DFT results

| Compound | Symmetry | System | Method | Remark | Result | expt. |
|---|---|---|---|---|---|---|
| SbNbO4 | Cmc21 | - | DFT-HSE06 | - | energy of formation -2.17 eV per atom | - |
| PtAg<sub>3</sub> | Pm-3m | - | DFT-HSE06 | - | theoretical band gap 0.00 eV | - |
| Al<sub>4</sub>Co<sub>2</sub>Mn | P4/mmm | - | DFT-PBEsol | not the ground state | energy of formation -0.42 eV per atom | - |
| PtIrCaGe<sub>2</sub> | P4/nmm | - | DFT-PBEsol | - | energy of formation -0.75 eV per atom | - |
| GaCr<sub>4</sub> | I4/m | - | AM05 | doubtful: it includes the strain energy of another functional's geometry | energy of formation -0.01 eV per atom | - |
| Hf<sub>2</sub>CTe | R3m | - | DFT-HSE06 | - | theoretical band gap 0.00 eV | - |
| Ir<sub>5</sub>WTi<sub>3</sub>Ta<sub>3</sub> | Cmm2 | 1 + 1 superlattice | r2SCAN+SOC | - | density of states within about 0.4 eV of the Fermi level 0.612 states/eV per atom | - |
| WZr<sub>2</sub>Ge<sub>2</sub> | P4/mbm | - | DFT-r2SCAN | - | density of states within about 0.4 eV of the Fermi level 0.323 states/eV per atom | - |
| Zn<sub>4</sub>EuBaSi<sub>3</sub>Ge | Amm2 | 1 + 1 superlattice | DFT-r2SCAN | - | volume 19.7 Å³ per atom | - |
| PtTiSi<sub>2</sub> | Cmcm | - | HSEsol | - | density of states within about 0.4 eV of the Fermi level 0.217 states/eV per atom | - |
| Cd<sub>4</sub>Mg<sub>2</sub>S<sub>4</sub>TeSe | Cm | - | MACE-MPA-0 (machine-learned potential) | - | energy of formation -0.81 eV per atom | - |
| ZnMn<sub>4</sub>Hf | F-43m | - | SevenNet-l3i5 (machine-learned potential) | - | energy of formation -0.11 eV per atom | - |
| Cd<sub>2</sub>K<sub>2</sub>TlRbO<sub>4</sub> | P4mm | 2 + 2 superlattice | DFT-HSE06 | - | density 4.733 g/cm³; mean distance to the nearest neighbour 2.236 Å; lattice constant a 4.061 Å; lattice constant c 27.95 Å; mean distance from Rb to its 5 nearest neighbours 2.882 Å; mean distance from Tl to its 5 nearest neighbours 2.814 Å | - |
| GaAlTa<sub>2</sub>Nb<sub>2</sub> | P-6m2 | 1 + 1 superlattice | r2SCAN+rVV10 | doubtful: it includes the strain energy of another functional's geometry | energy of formation -0.22 eV per atom | - |
| NbS2H | - | sheet, two layers, turned 180°, S over Nb | TASK | - | ionization potential 6.63 eV | - |
| CuAlTe2 | I-42d | - | DFT-PBEsol | - | energy of formation -0.30 eV per atom | - |
| cubic InN | - | - | DFT (LDA) | - | theoretical band gap 0.00 eV | band gap = 0.61 eV (zincblende, direct) |
| BiSc<sub>2</sub>Sb | P3m1 | 4 + 4 superlattice | DFT-PBEsol | - | volume 25.6 Å³ per atom | - |
| ZnSbP | R3m | - | DFT-HSE06 | - | theoretical band gap 0.00 eV | - |
| AlB2-type ZrB2 | P6/mmm | - | DFT-r2SCAN | - | density 6.073 g/cm³; mean distance to the nearest neighbour 2.069 Å; lattice constant a 3.168 Å; lattice constant c 3.551 Å; mean distance from Zr to its 12 nearest neighbours 2.549 Å | density = 6.17 g/cm³ (298 K), a = 3.168, c = 3.523 Å (hexagonal) |
| PtCuSc<sub>3</sub> | P2/c | 2 + 2 superlattice | DFT-r2SCAN | - | density 6.509 g/cm³; mean distance to the nearest neighbour 2.740 Å; lattice constant a 5.606 Å; lattice constant b 9.111 Å; lattice constant c 7.863 Å; β of the conventional cell 90.09 ° | - |
| Pt<sub>2</sub>MgSi<sub>2</sub> | Cmcm | - | vdW-DF-C09 | - | density of states within about 0.4 eV of the Fermi level 0.262 states/eV per atom | - |
| BaMgPH | P3m1 | - | PET-OMat-S (machine-learned potential) | - | elastic constant C44 33.58 GPa; Poisson's ratio (Hill average) 0.226; longitudinal speed of sound in a polycrystal 4.441 km/s; transverse speed of sound in a polycrystal 2.643 km/s; elastic Debye temperature 313.0 K | - |
| MnCdSe2 | P-6m2 | 2 + 2 superlattice | MACE-MPA-0 (machine-learned potential) | not the ground state | volume 22.2 Å³ per atom | - |